PBEsol run on AlBN2 in R3m, neutral N vacancy (next to 1 B), 28-atom cell finished: net spin moment of the cell = 1 μB, largest spin moment on one atom = 0.084 μB
PBE run on CaF2 in I4/mmm, neutral F vacancy, under +1% of biaxial strain in the (001) plane, 24-atom cell finished: net spin moment of the cell = 1 μB, largest spin moment on one atom = 0.030 μB